r2SCAN predicts that Mg6Cd2Zn4Te3Se9 (Pm) has a median photon energy of the optical transitions of 5.865 eV.
HSE06 predicts that Ga$_2$Al$_2$P$_3$Sb (R3m) (remark: doubtful: it includes the strain energy of another functional's geometry) has a formation energy from the elements of -0.45 eV atom⁻¹.
HSE06 predicts that RbK4LiAs2 (R-3m) has a formation energy from the elements of -0.42 eV atom⁻¹.
LDA gives CsHBr$_2$ (I4/mcm) a calculated E$_g$^dir of 4.437 eV.
PBEsol gives Fe3PtPd4 (Pmmm) an atomic volume of 13.7 Å³ per atom.
Experiment gives unstrained BaAl4 (BaAl4 type, I4/mmm) a = 4.566 Å. Experiment gives unstrained BaAl4 (I4/mmm) a density of 3.54 g/cm³ (X-ray density). r2SCAN predicts that BaAl$_4$ (I4/mmm) (under biaxial strain of -1.5% in the (001) plane) has a cell parameter a of 4.491 Å, a lattice parameter c of 11.43 Å, a ρ of 3.533 g/cc, a mean nearest-neighbor separation of 2.851 Å, a minimum first-shell distance around Ba of 3.454 Å and a largest Ba–ligand distance in the first coordination shell of 3.634 Å.
SCAN gives V$_2$RhCo (P4/mmm) (with the lattice vectors of V$_2$RhPt) a DOS within ~0.2 eV of E$_F$ of 1.236 states/eV per atom and a Fermi velocity averaged over the Fermi surface of 3.265 10⁵ m/s.
PBEsol predicts that Sc2Co3Ir3B4 (P6/mmm) (+3.38% shear strain between [1-100] and [0001]) has a magnetic moment of 0.00 Bohr magnetons per atom.
r2SCAN+SOC predicts that In$_2$BiSe (P4/mmm) has a formation energy from the elements of -0.27 eV atom⁻¹.
HSE06+D3(BJ) predicts that ReWS$_2$Se$_2$ (Pm) has a calculated E$_{gap}$ of 0.00 eV.
BEEF-vdW gives LuBiO$_4$ (I4$_1$/a) an average electron effective mass of 0.26 m_e.
HSE06 predicts that TiMoFe$_2$As$_4$ (Pm) has an atomic volume of 16.1 Å³ per atom.